First-principles data

With HSE06 on r2SCAN geometries, we obtain for a Ga atom (bonded to 4 O; 2.46 Å from the defect) at interstitial H (charge -1; as a hydroxyl; nearest metals Ga at 2.5 Å, Zn at 2.7 Å, In at 2.8 Å, In at 3.1 Å and In at 3.1 Å) in amorphous InGaZnO4 of low density (4.75 g/cm³) (remark: such values missed their lab check; a learned potential made the glass; metals trap two of the electrons, and in HSE06 such forms are almost never as stable as charge +1; includes a lasting rearrangement of the glass) a nuclear quadrupole coupling constant C_Q of ⁷¹Ga of -20.3 MHz.
With HSE06 on r2SCAN geometries, we obtain for a Ga atom (bonded to 4 O at 1.81 to 1.90 Å) in amorphous In-Ga-Zn-O (In:Ga:Zn = 1:4:1) (pristine, quenched model 1) (remark: such values missed their lab check; a learned potential made the glass) a nuclear quadrupole coupling constant C_Q of ⁷¹Ga of 16.0 MHz.
Calculations on a Ga atom (bonded to 4 O; to 5 O without the defect; 2.19 Å from the defect) at an O vacancy holding one H (charge -1; as H on metal; the missing O was bonded to 4 Ga; nearest metals Ga at 1.9 Å, Ga at 2.1 Å, Ga at 2.2 Å, Ga at 2.3 Å and Ga at 3.2 Å) in non-crystalline Ga2O3 with LAK on r2SCAN geometries (remark: such values missed their lab check; a learned potential made the glass; metals trap two of the electrons, and in HSE06 such forms are almost never as stable as charge +1) yield a nuclear quadrupole coupling constant C_Q of ⁷¹Ga of 27.5 MHz.